First-principles data

Ga3Al2PAs4 (R3m), under uniaxial strain of +1% in the [0001] direction by GFN1-xTB (tight binding) => E_strained − E_unstrained 0.703 meV atom⁻¹, uniaxial stress (tension positive) 0.985 GPa